First-principles data

DFT (r2SCAN) run on am-InGaZnO₄, O atom (bonded to 2 In, 1 Ga and 1 Zn; 3.77 Å from the defect) at interstitial H (charge -1; as H on metal; nearest metals Zn at 1.6 Å, Zn at 1.7 Å, Ga at 2.5 Å, Ga at 2.8 Å and In at 3.5 Å) (remark: not checked against measurements; a learned potential made the glass; usually not the lowest form at this charge; includes a lasting rearrangement of the glass; without the cell's charged background, about 0.2 eV higher per unit of positive charge; with the core hole its sign may differ) finished: initial-state O 1s binding-energy shift (relative to its element's mean in the defect-free film) = 0.18 eV, initial-state O 1s binding-energy shift (relative to the same atom without the defect) = -0.39 eV